Simulation summary

| Formula | Space group | System | Functional | Remark | Result | measured |
|---|---|---|---|---|---|---|
| SnNiZnO4 | Imma | - | r2SCAN+U | - | V/N 11.4 Å³ per atom | - |
| monoclinic GeAs | C2/m | absolute temperature 300 K | r2SCAN+rVV10 | - | median speed of heat-carrying phonons along the lowest-κ direction 0.80 km/s; median relaxation time of heat-carrying phonons along the lowest-κ direction 59 ps | - |
| NiAs2O6 | P-31m | - | r2SCAN+U | - | vibrational Helmholtz energy A_vib at 50 K 84 meV atom⁻¹; vibrational Helmholtz energy A_vib at 100 K 83 meV atom⁻¹; vibrational Helmholtz energy A_vib at 200 K 77 meV atom⁻¹; vibrational Helmholtz energy A_vib at 298 K 66 meV atom⁻¹; vibrational Helmholtz energy A_vib at 600 K -1 meV atom⁻¹; vibrational Helmholtz energy A_vib at 1000 K -143 meV atom⁻¹ | - |
| InTeS | P21/c | holes in the valence band | HSE06 with spin–orbit coupling | - | S at carrier concentration 1e+18 cm⁻³ and T = 900 K 8 μV/K; S at carrier concentration 1e+19 cm⁻³ and T = 900 K 201 μV/K; S at carrier concentration 1e+20 cm⁻³ and T = 900 K 305 μV/K; S at carrier concentration 1e+21 cm⁻³ and T = 900 K 113 μV/K | - |
| FeHfGe | P-62m | - | r²SCAN | - | Hf c-axis RMS displacement at 298 K 0.063 Å; square root of the mean-square displacement (MSD) of Hf along an axis normal to c at 298 K 0.065 Å; Fe c-axis RMS displacement at 298 K 0.083 Å; square root of the mean-square displacement (MSD) of Fe along an axis normal to c at 298 K 0.067 Å; Ge c-axis RMS displacement at 298 K 0.064 Å; square root of the mean-square displacement (MSD) of Ge along an axis normal to c at 298 K 0.068 Å | - |
| Ba3Si6O12N2 | P-3 | - | r²SCAN | - | mass-specific heat capacity at 300 K 0.475 J g⁻¹ K⁻¹ | - |
| SnIn2Se | I-42d | holes in the valence band | r2SCAN with spin–orbit coupling | The undoped crystal's own electrons and holes change the coefficient by 10 μV/K or more up to 10¹⁹ per cm³ at 300 K, up to 10²⁰ at 600 K and up to 10²⁰ at 900 K, and the second set's often at heavier doping and lower temperature too. Those values, of which some even have their sign reversed, hang on the gap, and on giving electrons and holes the same relaxation time. r2SCAN can close a real gap | S at carrier concentration 1e+18 cm⁻³ and T = 600 K -56 μV/K; S at carrier concentration 1e+19 cm⁻³ and T = 600 K 16 μV/K; S at carrier concentration 1e+20 cm⁻³ and T = 600 K 205 μV/K; S at carrier concentration 1e+21 cm⁻³ and T = 600 K 118 μV/K | - |
| Er2Se3O9 | P-1 | absolute temperature 600 K | r²SCAN | - | 100 × F_cubic/F_harmonic at classical thermal displacements 22; 4ph percentage of the scattering rate of heat-carrying modes 32; percentage contribution of tunneling to thermal conductivity 40 | - |
| LiC5H3O2N4·2H2O | P1 | - | r2SCAN+rVV10 and r2SCAN | - | longitudinal e_max 0.33 C/m²; square of the maximum thickness-mode electromechanical coupling factor 4.9 %; maximum e31,f 0.43 C/m² | - |
| Al2SrTe2Se2 | Cccm | absolute temperature 300 K | r2SCAN+rVV10 | - | median speed of heat-carrying phonons along the lowest-κ direction 1.7 km/s; median relaxation time of heat-carrying phonons along the lowest-κ direction 8.0 ps | - |
| Au2YSi2 | I4/mmm | - | PBEsol with spin–orbit coupling | - | superconducting pairing gap 0.025 meV; λL 48 nm; coherence length in the superconducting state 4700 nm; electronic specific heat coefficient γ including electron-phonon enhancement 4.4 mJ/(K² mol of formula units); spin-summed density of states at the Fermi energy 0.27 per eV per atom; ħΩ_p 4.8 eV | - |
| anti-NiAs-type NbN | - | absolute temperature 300 K | r²SCAN | metallic, and in good metals electrons carry most of the heat; the lattice part leaves out scattering by electrons, so may be too high | electronic contribution to the thermal conductivity at 300 K (Wiedemann–Franz law) 41 W/m·K; lattice thermal conductivity 150 W/m·K; kL (no isotope scattering) 150 W/m·K; lattice thermal conductivity including grain-boundary scattering (100 nm grains) 50 W/m·K; thermal diffusivity α (lattice only) 52 mm²/s; isochoric heat capacity per unit volume 2.88 MJ/(m³ K); heat-capacity-weighted phonon–phonon linewidth in per cent of frequency 0.29 | NbN (phase not stated): thermal conductivity 4.2 W/(m K) (approximate value) |
| Cr2Ag2O7 | P-1 | - | r2SCAN with spin–orbit coupling | The undoped crystal's own electrons and holes change the coefficient by 10 μV/K or more up to 10¹⁸ per cm³ at 900 K, and the second set's often at heavier doping and lower temperature too. Those values hang on the gap, and on giving electrons and holes the same relaxation time. r2SCAN usually makes a gap too narrow. HSE06 gives these bands a gap of 2.42 eV | thermoelectric power of the undoped crystal along its lowest-resistivity direction at 900 K 233 μV/K; intrinsic thermopower along the second most conductive direction at 900 K 80 μV/K; thermoelectric power of the undoped crystal along its least conducting principal axis at 900 K -381 μV/K | - |
| Ca3SbP | Pmmn | absolute temperature 300 K | r2SCAN+rVV10 | - | wavenumber below which modes carry 50% of the heat in a polycrystal with 100 nm grains 88 cm^-1; wavenumber below which modes carry 90% of the heat in a polycrystal with 100 nm grains 214 cm^-1 | - |
| CaSb2S4 | C2 | - | r2SCAN and r2SCAN+rVV10 | signs depend on the cell's orientation | electro-optical coefficient r63 3.76 pm/V; electro-optical coefficient r41 3.19 pm/V; electro-optical coefficient r22 -2.70 pm/V; electro-optical coefficient r32 1.11 pm/V; electro-optical coefficient r12 -1.11 pm/V; electro-optical coefficient r61 -1.05 pm/V | - |
| FeCuAg2O4 | P2/m | - | r2SCAN+U | - | silver phonon band centre 124 cm^-1; copper phonon band centre 248 cm^-1; iron phonon band centre 239 cm^-1; oxygen phonon band centre 435 cm^-1 | - |
| SbS | P-3m1 | - | r2SCAN with spin–orbit coupling | The undoped crystal's own electrons and holes change the coefficient by 10 μV/K or more up to 10²⁰ per cm³ at 300 K, up to 10²⁰ at 600 K and up to 10²⁰ at 900 K, and the second set's often at heavier doping and lower temperature too. Those values, of which some even have their sign reversed, hang on the gap, and on giving electrons and holes the same relaxation time. r2SCAN usually makes a gap too narrow. HSE06 gives these bands a gap of 0.05 eV | Seebeck coefficient S of the undoped material at 300 K -56 μV/K; Seebeck coefficient S of the undoped material at 600 K -30 μV/K; Seebeck coefficient S of the undoped material at 900 K -23 μV/K | - |
| AlMnYO5 | Pbam | - | r2SCAN+U and HSE06 | - | highest polar LO phonon frequency 840 cm^-1 | - |
| LaZn2PN4 | I-42m | - | r²SCAN | - | total (electronic + ionic) dielectric constant 16.7 | - |
| NaBa4CuO4(CO3)2 | I-42m | electrons | HSE06 with spin–orbit coupling | - | S at carrier concentration 1e+18 cm⁻³ and T = 300 K -580 μV/K; S at carrier concentration 1e+19 cm⁻³ and T = 300 K -382 μV/K; S at carrier concentration 1e+20 cm⁻³ and T = 300 K -184 μV/K; S at carrier concentration 1e+21 cm⁻³ and T = 300 K -31 μV/K | - |
| Sc4SbN3 | P63/mmc | absolute temperature 300 K | r²SCAN | - | median group velocity vg of the heat carriers in the direction of maximum thermal conductivity 2.2 km/s; median relaxation time of heat-carrying phonons along the highest-κ direction 4.3 ps | - |
| BaZnCO3F2 | P63/m | conduction electrons | r2SCAN with spin–orbit coupling | - | S at carrier concentration 1e+18 cm⁻³ and T = 300 K -413 μV/K; S at carrier concentration 1e+19 cm⁻³ and T = 300 K -221 μV/K; S at carrier concentration 1e+20 cm⁻³ and T = 300 K -74 μV/K; S at carrier concentration 1e+21 cm⁻³ and T = 300 K -30 μV/K | - |
| ordered ZnSn0.5Si0.5N2 | Pmn21 | absolute temperature 600 K | r²SCAN | - | wavenumber below which modes carry 50% of the heat in a polycrystal with 100 nm grains 89 cm^-1; wavenumber below which modes carry 90% of the heat in a polycrystal with 100 nm grains 155 cm^-1 | - |
| BaSi2O5 | Pnma | at 300 K | r²SCAN | - | lattice thermal conductivity 2.4 W/m·K; kL (no isotope scattering) 2.5 W/m·K; lattice thermal conductivity including grain-boundary scattering (100 nm grains) 2.1 W/m·K; thermal diffusivity α (lattice only) 1.3 mm²/s; isochoric heat capacity per unit volume 1.82 MJ/(m³ K); heat-capacity-weighted phonon–phonon linewidth in per cent of frequency 2.8 | - |